Simulation summary

Si(110):F (1 F per top Si), etch step (*Si)SiF3 → *SiF + SiF2(g) (SiF2 leaving; once the site has reacted with 2 F2), 1.25 nm² cell
functional: RPBE//r²SCAN+rVV10
remark: r2SCAN+rVV10 missed its lab check on barriers
reaction barrier height: 1.33 eV

amorphous SiO2 with 4.1 OH per nm², reaction PH3 → PH2* + H* (with the H going to the surface's O, opening one of the surface's Si-O bonds), 1.45 nm² cell
functional: HSE06-D3(BJ)//r²SCAN+rVV10
remark: r2SCAN+rVV10 missed its lab check on barriers; one patch of a glass that a learned potential made; the slab has a lower form
reaction barrier from the adsorbed state: 2.40 eV
transition-state level, with the zero of energy at the separated reactants: 1.85 eV